We ran ωB97X-D3(BJ) on gaseous MoBr(CO)3⁺ (triplet, cation of: bromotricarbonylmolybdenum) and found that its Hirshfeld charge on Mo is 0.61 e, its Hirshfeld charge on Br is -0.01 e, its lowest sum of C and O Hirshfeld charges within one carbonyl ligand is 0.10 e, its most positive stockholder (Hirshfeld) charge on a single carbon monoxide ligand is 0.19 e, its Hirshfeld spin on Mo is 1.35 and its Hirshfeld spin on Br is 0.24.
We ran rev-vdW-DF2 on CH3N(CH)CH2CN(CH2)CH3 adsorbed on Co(0001) and found that its minimum adsorbate–surface C–Co distance is 1.88 Å, its minimum adsorbate–surface H–Co distance is 1.77 Å, its minimum adsorbate–surface N–Co distance is 2.00 Å, its d_C–H of the adsorbed species is 1.18 Å, its longest C–N bond in the adsorbed species is 1.47 Å and its C-C bond length of the adsorbed species is 1.52 Å.
When the reaction HF(g) → HF(surface, split or whole) on initially bare α-quartz SiO2(0001), closed by siloxane bridges, after adsorbing 3.5 HF per nm² (1.44 nm² cell) is calculated with RPBE//r²SCAN+rVV10 (remark: not checked against measurements; a rebuilt layer, which a real surface needn't reach), the coverage-averaged reaction energy, 0 → this coverage is -1.10 eV and the mean energy change of the reaction on going from 2.8 nm⁻² to this coverage is -1.28 eV.
We ran B2GP-PLYP-D3(BJ)//ωB97X-D3(BJ) on the process AlHI(g) + e⁻ → AlH(g) + I⁺(g) + 2e⁻ (remark: not checked against measurements) and found that its reaction threshold energy from thermochemistry at 0 K is 12.52 eV.
When interstitial molecular H₂ in amorphous In-Ga-Zn-O with In:Ga:Zn of 4:2:3 (mean over near-void sites) is calculated with HSE06 (relaxed in HSE06) + transition-state theory with r²SCAN prefactors (remark: a learned potential made the glass; not checked against measurements), the log10 of the lowest-barrier hop rate per second, H₂ → H on metal + hydroxyl, charge 0, 100 °C is 7.1, the log10 of the lowest-barrier hop rate per second, H₂ → H on metal + hydroxyl, charge 0, 250 °C is 8.7 and the log10 of the lowest-barrier hop rate per second, H₂ → H on metal + hydroxyl, charge 0, 400 °C is 9.5.
We ran B2GP-PLYP-D3(BJ)//ωB97X-D3(BJ) on the gas-phase dissociative electron attachment e⁻ + SiMe3(OEt) → SiMe2(OEt)⁻ + CH3 (remark: not checked against measurements) and found that its reaction threshold energy from thermochemistry at 0 K is 3.02 eV.
When O interstitial near the amorphous HfO₂/amorphous InGaZn₄O₇ interface (1.9 Å deep in the a-HfO₂ layer measured from interface 1, with bonds to 2 Hf and 1 O when charged +2, and to 4 Hf when charged -2) is calculated with HSE06 (remark: one site in one model; not converged with the cell's size; this method missed its lab check), the effective correlation energy U_eff at charge state +1 is 0.30 eV.
When Rh on Ga's site in wurtzite GaN (P63mc) (net spin 2 μB at charge 0 and 3 μB at charge -1) is calculated with HISS (remark: such values missed their lab check), the energy released on relaxing charge state 0 from the equilibrium geometry of charge state -1 to its own is 0.71 eV, the dimensionless Huang–Rhys coupling constant S for the defect relaxing in charge state 0 from its charge -1 geometry is 13, the effective phonon frequency ħΩ for charge state 0 in the 0/-1 configuration coordinate diagram is 49 meV, the energy released on relaxing charge state -1 from the equilibrium geometry of charge state 0 to its own is 0.74 eV, the dimensionless Huang–Rhys coupling constant S for the defect relaxing in charge state -1 from its charge 0 geometry is 14 and the effective phonon frequency ħΩ for charge state -1 in the 0/-1 configuration coordinate diagram is 47 meV.
When a 4-layer stack of H-MoTe2 in AbA BcB CaC AcA stacking (stacking listed bottom to top, anions in uppercase) is calculated with rev-vdW-DF2 (remark: not checked against measurements), the perpendicular separation of neighbouring atomic planes across the gap between layers 1 and 2 from the bottom is 3.439 Å, the perpendicular separation of neighbouring atomic planes across the gap between layers 2 and 3 from the bottom is 3.442 Å and the perpendicular separation of neighbouring atomic planes across the gap between layers 3 and 4 from the bottom is 3.400 Å.
We ran r²SCAN on wurtzite AlN with Mg on 16.7% of the cation sites and Ti on 16.7% of the cation sites (stress-free, one quasi-random Al32Mg8Ti8N48 cell) and found that its c-axis longitudinal speed of sound under open-circuit conditions is 9.40 km s⁻¹.
When gaseous Mo(EtCp)(NO) (name: (ethylcyclopentadienyl)(nitrosyl)molybdenum) is calculated with r²SCAN-D4//ωB97X-D3(BJ) (remark: a ground state's spin is unsure), the ΔE(triplet → singlet) excluding zero-point energy is 0.09 eV and the E_elec(S = 2) − E_elec(S = 1) is 0.48 eV.
When a layer of NH adsorbates on the mixed Sc–Si termination of ScSi(010) (axis convention c < a < b) (in-plane cell area 1.16 nm²) is calculated with r²SCAN+rVV10//rev-vdW-DF2 (remark: not checked against measurements; the surface itself rearranges), the ΔEf per adsorbate at 8.6 nm^-2 vs. NH₃(g) and H₂(g), mean is -0.63 eV and the ΔEf per adsorbate at 10.3 nm^-2 vs. NH₃(g) and H₂(g), mean is -0.65 eV.
When the first intermediate in the aqueous cleavage of the Si-Si bond of SiH2(SiH3)-SiH3 (a cluster model of silicon) by F⁻ with NH4⁺ (3 further explicit waters, etchant at 1 mol/L, its parts already together, associative path; at this point: adduct) is calculated with ωB97M-V/SMD//B3LYP-D4, the bond order (Wiberg) of the Si–Si linkage to the departing fragment is 0.83, the charge of the central Si in Knizia's intrinsic atomic orbital scheme is 0.50 e, the net atomic charge of the leaving Si from IAO population analysis is 0.19 e and the Si-F Wiberg bond order (new bond) is 0.27.
When an ordered monolayer of the carboxylic acid C13H23F3O2 (R-COOH → RCOO* + H*, R = 12,12,12-trifluorododecyl, H* on a surface anion) on clean alpha-Al₂O₃ (0001) is calculated with rev-vdW-DF2 (remark: this kind of calculation missed its lab check; at one density or more, includes a rearrangement of the surface; at one density or more, a surface atom has sunk, which raises the work function, and another form may be as low), the energetically most favorable coverage on a per-molecule basis (out of 2.56, 3.41 and 3.83) is 3.83 molecules/nm².
We ran HSE06 on r²SCAN geometries on an O atom (bonded to 3 In and 1 Zn; 3.92 Å from the defect) at interstitial H (charge +1; as a hydroxyl; nearest metals Zn at 2.3 Å, In at 2.6 Å, In at 2.8 Å, In at 2.9 Å and Zn at 3.2 Å) in amorphous In-Zn-O with In:Zn = 1:2 (remark: such values missed their lab check; a learned potential made the glass) and found that its nuclear quadrupole coupling constant C_Q of ¹⁷O is -3.04 MHz.
We ran B3LYP-D4/C-PCM with no outer waters on the aqueous species Al(H₂NSO₃)(H₂O)₅²⁺ (octahedral, singlet, ligand bound by 1 sulfuryl O; ligand, in any protonation state: sulfamate) and found that its bond length from Al to the ligand's sulfuryl O is 1.878 Å, its shortest aluminum–water bond length is 1.906 Å and its longest Al–O(H2O) bond is 1.918 Å.
When a Cl atom (bonded to 2 Zn of the surface; one of 2 alike) of reacted BCl3 (split into BCl (on O) and 2 × Cl (on Zn)) on hydroxylated wurtzite ZnO(0001) (5.6 bridging OH/nm²) (0.92 nm⁻² coverage) is calculated with PBEsol ΔSCF on r²SCAN+rVV10 geometries (remark: not checked against measurements; the slab has an unscreened polarization field; other products may be lower), the Cl 2p3/2 BE shift (reference: Cl attached to B in BCl₃ vapor) is -5.33 eV.
We ran r²SCAN-D4//ωB97X-D3(BJ) on the gas-phase dissociative ionization e⁻ + W(C2Me2)(CO)4 → W(CO)4⁺ + MeC≡CMe + 2 e⁻ (C2Me2: 2-butyne) (remark: not checked against measurements) and found that its reaction threshold energy from thermochemistry at 0 K is 10.84 eV.
We ran r²SCAN on B segregated at the Σ5 (310)[001] symmetric tilt grain boundary in bcc Mo (A = 0.78 nm² per solute) (remark: only its sign was checked against measurements) and found that its solute-induced change in the work of separation per solute atom in the Rice-Wang model, lowest-energy site on either fracture surface (negative = embrittling) is 0.40 eV and its Δ(2γ_int), solute at its most stable site on either fracture surface is 0.08 J/m2.
We ran r²SCAN on HSE06 geometries on the N_O defect in tetragonal germanium(IV) oxide (charge 0, spin 1/2, about C2v symmetry, nucleus: O with 3 Ge at 1.86 to 1.91 Å, 2.89 Å from the atom with the most spin, mean of 2 alike) and found that its ¹⁷O NQCC is 7.67 MHz and its Voronoi spin population of the atom is -0.004 electrons.
When the initial uptake of tricarbonyl(trimethylenemethane)ruthenium after the inhibitor (dimethylamino)trimethylsilane (100 Pa; a full layer wherever it stays) on bare Ru(0001) versus amorphous Si3N4 with 4.3 F and 4.3 NH per nm² (at 10 Pa precursor) is calculated with transition-state theory on r²SCAN+rVV10 (no better than guessing on published processes) (remark: this method missed its lab check on sticking probabilities; first steps on ideal surfaces, not a film's selectivity; one patch of a glass that a learned potential made; the slab has a lower form; this approach missed its lab check on selectivity; uptake on Ru(0001) is rough; uptake on fluorinated Si3N4 may be too low), the log10 of the uptake rate on Ru(0001) over that on fluorinated Si3N4 (150 °C) is 0.3.
When a Ga atom (bonded to 4 O; 3.90 Å from the defect) at interstitial H (charge +1; as a hydroxyl; nearest metals Zn at 2.5 Å, Zn at 2.5 Å, In at 2.7 Å, Zn at 2.7 Å and In at 3.0 Å) in In-Ga-Zn oxide (amorphous, 2:1:3 metal atomic ratio) is calculated with r²SCAN (remark: not checked against measurements; a learned potential made the glass; without the cell's charged background, about 0.2 eV higher per unit of positive charge; with the core hole its sign may differ), the Ga 1s binding energy shift without final-state effects, relative to the Ga average in the defect-free film is 0.09 eV and the initial-state ΔBE(Ga 1s) vs. the same atom without the defect is 0.00 eV.
We ran DD-RSH-CAM on interstitial Ru in ferroelectric LiTaO3 (R3c) (remark: a lower state may be missing; a further charge may be stable; this method missed its lab check) and found that its lowest stable defect charge state is 0.00 e.
When cleavage through a sheet of Li on Al sites in the (111) plane of Al (Fm-3m) (3.63 Li per nm² or 1 per 4 primitive cells of the plane, neutral cell, cut between atomic planes 2.30 Å apart, with Li on the relaxed surface after cleaving) is calculated with r²SCAN, the E_vac − EF (of the face with Li) is 3.87 eV.
We ran r²SCAN ΔSCF on HSE06 geometries on an As atom (bonded to 4 Ga at 2.45 to 2.46 Å; 7.6 Å into the GaAs from the interface) in a stack of HfO2 on Ga-terminated GaAs(001) (remark: atoms' shifts narrowly missed their lab check; one small model of the interface) and found that its As 3d core-electron binding energy shift (ΔCEBE), with the GaAs interior average set to zero is 0.00 eV.
We ran r²SCAN+rVV10 on a slab model of the tetragonal ZrO₂ (101) surface (P42/nmc, free-standing, 5 cation layers) (4 adsorbed H₂O per face per 45 Å² surface unit cell, indices based on a 3.6 × 3.6 × 5.2 Å unit cell) (remark: not checked against measurements; sensitive to the arrangement of H; the k-mesh can miss a band edge) and found that its E_vac − E_VBM averaged over both surfaces is 5.92 eV, its EA (average of both surfaces) is 1.16 eV and its calculated electronic band gap (counting any surface states) is 4.77 eV.
We ran HSE06 on r²SCAN geometries on an In atom (bonded to 6 O; 3.49 Å from the defect) at an O vacancy (charge +2; the missing O was bonded to 2 In and 2 Ga; nearest metals In at 2.2 Å, Ga at 2.2 Å, Ga at 2.3 Å, In at 2.4 Å and In at 3.0 Å) in amorphous In-Ga-Zn oxide (In:Ga:Zn = 3:2:1) (remark: such values missed their lab check, which had only other elements; a learned potential made the glass; includes a lasting rearrangement of the glass) and found that its C_Q (e²qQ/h) of ¹¹⁵In is -188 MHz.
We ran harmonic transition-state theory on RPBE//rev-vdW-DF2 on the reaction SiH3CH3* → SiH2CH3* + H* on Si-terminated TiSi(210) (axes b < c < a) and found that its lg(k_fwd/s⁻¹) at 200 °C is 10.7, its lg(k_fwd/s⁻¹) at 300 °C is 11.2, its lg(k_fwd/s⁻¹) at 400 °C is 11.5, its log10 kb (s⁻¹ per site, unit coverages) at 300 °C is 10.0 and its base-10 logarithm of the reactive sticking coefficient at 300 °C is -2.6.
When polar orthorhombic (Pca21) Hf0.5Zr0.5O2 with Sc on 6.25% of the cation sites and compensating vacancies on 1.56% of the O sites (clamped to the polar phase's (111) plane at -3% biaxial strain, in its own lowest orientation, one quasi-random Hf15Zr15Sc2O63 cell) is calculated with LDA (remark: not checked against measurements), the relative energy with respect to the ferroelectric Pca2_1 film is -1.4 meV per formula unit.
When a C atom (in C5H9N2, which has no bond to the surface; bonded to H and 2 N) of reacted 1,3-dimethylimidazol-2-ylidene (turned into C5H9N2 (with H from the slab, with no bond to the surface)) on silicon (100) surface (2×1) whose dimers each carry one hydrogen atom and one OH group, with all the groups on the same side of the row (0.85 nm⁻² coverage) is calculated with PBEsol ΔSCF on r²SCAN+rVV10 geometries (remark: other products may be lower; less sure, as electrons probably drifted into a level that the hole pulls down), the C 1s XPS peak position on a binding-energy scale zeroed at the adsorbate-free surface's vacuum level and calibrated with one measured line is 291.87 eV.
When gaseous ZrEtCl3⁻ (doublet, anion of: trichloro(ethyl)zirconium) is calculated with ωB97X-D3(BJ), the distance from central Zr to ligand C is 2.255 Å, the distance from central Zr to ligand Cl is 2.444 Å, the minimum bond angle θ(C–Zr–Cl) is 95 °, the ∠(C–Zr–Cl)_max is 126 °, the Cl-Zr-Cl bond angle (min.) is 104 ° and the largest ∠Cl–Zr–Cl is 135 °.
When surface-bound SiI on IrSi (011) in the b < a < c axis setting, Si-terminated is calculated with rev-vdW-DF2 (remark: an adsorbate has partly split; some starts fell apart, so it may be short-lived), the minimum adsorbate–surface Si–Ir distance is 2.33 Å, the minimum adsorbate–surface I–Si distance is 2.57 Å and the d_Si–I of the adsorbed species is 3.10 Å.